LaY3Zn3Ga (R-3m), R-3m atomic arrangement with 50% mixed pairs; BEEF-vdW (remark: doubtful: it includes the strain energy of another functional's geometry); relative energy vs. the R3m ordering with 50% heteroatomic pairs: -4.650 meV per atom
SrCa3Pt2Pd (R-3m), R-3m order with 50% unlike pairs; HISS (remark: doubtful: it includes the strain energy of another functional's geometry); relative energy vs. the R3m ordering with 50% heteroatomic pairs: 0.307 meV per atom
SrCa3MgIn3 (R3m), R3m atomic arrangement with 25% mixed pairs; SevenNet-0 (machine-learned potential); relative energy vs. the R3m ordering with 50% heteroatomic pairs: 2.869 meV per atom